Computed values

Compound  Symmetry  Case  Method  Valence band maximum below the vacuum level [eV]
CeCsF5 (10-1)  P21/c, No. 14  top layer F (out of 3 F), then F, a half-occupied layer of F, 2 F, F, CsCeF3, Cs2Ce2F2, CsCeF3, F, 2 F and 3 F, from the bulk band edges  hybrid DFT (HSE06)  9.95
K2OHBr (001)  P21/m, No. 11  top layer K, then Br, from the bulk band edges  hybrid DFT (HSE06)  5.50
C6H16Ag2Cl4N2 (10-2)  P21/c, No. 14  top layer 2 H (out of 3 H), then C, H (out of 3 H) and Cl, from the bulk band edges  hybrid DFT (HSE06)  6.86
2H-silver cobalt oxide (10-10)  P63/mmc, No. 194  top layer AgO2, then 2 Co, from the bulk band edges  r2SCAN+U  5.91
Ruddlesden-Popper ZrBa2O4 (101)  I4/mmm, No. 139  top layer a half-occupied layer of O, then Ba, from the bulk band edges  DFT (r2SCAN)  4.32
RbMgPO4 (rubidium magnesium phosphate)  Pnma, No. 62  (001) surface, top layer O, then Rb, from the bulk band edges  hybrid DFT (HSE06)  6.50
Zn2MoO4(TeO3)  P21  (101) surface, ending in Zn over O, from the bulk band edges  hybrid DFT (HSE06)  7.95
scheelite-type rubidium perrhenate (101)  -  top layer Rb, then O, from the bulk band edges  hybrid DFT (HSE06)  7.62